{"formula": "bare (111)-oriented rhodium surface", "case": "surface Rh atom (bonded to H and 9 Rh; level with the adsorbate-free surface's top heavy atom; one of 7 alike) beside the adsorbed product of the step SiH3* → SiH2* + H* (earlier: SiH4 dissociates at its bond to H), areal coverage of 1.01 per square nanometer", "xc": "r2SCAN ΔSCF on r2SCAN+rVV10 geometries", "remark": "its lab check passed, but had no case like this; two H had left the Si atom beforehand, which the equation doesn't show; the product may have lower forms", "EB(Rh 3d5/2) (EF = 0, calibrated to one experimental line) [eV]": 306.85, "Rh 3d5/2 core-level shift with respect to the substrate line [eV]": -0.37, "initial-state part of BE(Rh 3d5/2) − BE(substrate Rh 3d5/2) [eV]": -0.43, "Rh 3d5/2 final-state shift vs. the substrate line [eV]": 0.06}